Formula	Symmetry	Case	Functional	Computed band gap [eV]
GeSiO₄	C2	(001) biaxial strain, ε = +1.6%	LDA	4.4